GePbCSn in Pmm2, under 4.5 GPa pressure / PBEsol (remark: doubtful) / Fermi-surface average of vF 7.302 10⁵ m/s